When the reaction Ru(EtCp)2(g) + SiCl4(g) + H2(g) → RuSi(s) + 2 cyclo[C(CHCH3)CHCHCHCH](g) + 4 HCl(g) is calculated with ωB97M(2) with measured sublimation enthalpies and rev-vdW-DF2's formation energy of the solid (remark: the same calculation in ωB97M-V missed its lab check), the reaction enthalpy at 298 K is 5.00 eV. We ran CCSD(T) with measured sublimation enthalpies and rev-vdW-DF2's formation energy of the solid on the reaction Mo(N(CH3)2)4(g) + 2/3 Si3H8(g) → MoSi2(s) + 4 CH3NCH2(g) + 14/3 H2(g) and found that its reaction enthalpy at 298 K is -0.20 eV. When the reaction IrCp(CO)2(g) + 25/4 O2(g) → Ir(s) + 5 CO2(g) + 2 CO(g) + 5/2 H2O(g) is calculated with ωB97M-V with measured sublimation enthalpies (remark: this method missed its lab check), the reaction enthalpy at 298 K is -26.69 eV. We ran CCSD(T) with measured sublimation enthalpies on the reaction Rh(EtCp)(chd)(g) + 9/4 (CH3)3CNH2(g) → Rh(s) + 79/8 C2H4(g) + 9/4 HCN(g) (chd: 1,3-cyclohexadiene) and found that its reaction enthalpy at 298 K is 9.36 eV. When the reaction MoO2Cl2(g) + H2(g) → Mo(s) + O2(g) + 2 HCl(g) is calculated with ωB97M(2) with measured sublimation enthalpies (remark: the same calculation in ωB97M-V missed its lab check), the reaction enthalpy at 298 K is 4.72 eV. We ran CCSD(T) with measured sublimation enthalpies on the reaction Ru(cod)(CO)3(g) + 22 O3(g) → Ru(s) + 8 CO2(g) + 3 CO(g) + 22 O2(g) + 6 H2O(g) (cod: 1,5-cyclooctadiene) and found that its reaction enthalpy at 298 K is -80.15 eV. We ran ωB97M(2) with measured sublimation enthalpies and rev-vdW-DF2's formation energy of the solid on the reaction 2 Co(acac)2(g) + 1/2 Si2Cl6(g) + 31/2 H2(g) → Co2Si(s) + 10 C2H4(g) + 3 HCl(g) + 8 H2O(g) (acac: acetylacetonate) (remark: the same calculation in ωB97M-V missed its lab check) and found that its reaction enthalpy at 298 K is 2.28 eV. We ran ωB97M-V with measured sublimation enthalpies and rev-vdW-DF2's formation energy of the solid on the reaction Co(tmeda)Cl2(g) + 3 Si2Cl6(g) → CoSi(s) + tmeda(g) + 5 SiCl4(g) (tmeda: tetramethylethylenediamine) (remark: this method missed its lab check) and found that its reaction enthalpy at 298 K is -2.02 eV. We ran CCSD(T) with measured sublimation enthalpies and rev-vdW-DF2's formation energy of the solid on the reaction RuCp2(g) + 2.024 Al(CH3)3(g) → RuAl(s) + 1.024 Al(CH3)2Cp(g) + 4/3 CpH(g) + 47/21 CH4(g) and found that its reaction enthalpy at 298 K is -1.46 eV. When the reaction Ni(iPr-dad)2(g) + 2 SiH3Cl(g) → NiSi(s) + 10/3 CH3CHCH2(g) + SiCl2(g) + 2 CH3CN(g) + 2 HCN(g) + 5 H2(g) (iPr-dad: 1,4-diisopropyl-1,4-diazabutadiene) is calculated with ωB97M-V with measured sublimation enthalpies and rev-vdW-DF2's formation energy of the solid (remark: this method missed its lab check), the reaction enthalpy at 298 K is 5.09 eV. We ran ωB97M-V with measured sublimation enthalpies and rev-vdW-DF2's formation energy of the solid on the reaction 1/2 [NiCl2]2(g) + 6 SiH3Cl(g) → NiSi2(s) + 4 SiCl2(g) + 9 H2(g) (remark: this method missed its lab check) and found that its reaction enthalpy at 298 K is 2.08 eV. When the reaction 2 Ni(tmeda)Cl2(g) + 4/3 SiH2I2(g) → Ni2Si(s) + 2 tmeda(g) + 1/3 SiCl4(g) + 4/3 I2(g) + 8/3 HCl(g) (tmeda: tetramethylethylenediamine) is calculated with CCSD(T) with measured sublimation enthalpies and rev-vdW-DF2's formation energy of the solid, the reaction enthalpy at 298 K is 2.00 eV.